Calculated properties

[TASK] O vacancy with added NH near the interface of amorphous Al2O3 on amorphous InGaZnO4, depth in a-InGaZnO4 = 0.7 Å, relative to interface 2 (remark: one site in one model; a metastable level in HSE06; the glass itself may hold the carrier; the passivant doesn't stay bonded at the defect; includes a wider rearrangement of the stack; the same calculation in HSE06 missed its lab check): defect level (+2/+1) above EV of a-InGaZnO4 = 0.66 eV
[TASK] NH-decorated oxygen vacancy close to the a-SiO2/a-InGaZnO4 interface in model 2, depth in a-InGaZnO4 = 1.3 Å, relative to interface 2 (remark: one site in one model; the glass itself may hold the carrier; the passivant doesn't stay bonded at the defect; includes a wider rearrangement of the stack; an unsure charge correction; its depth differs with its charge; the same calculation in HSE06 missed its lab check): defect level (+4/+2) above EV of a-InGaZnO4 = 0.46 eV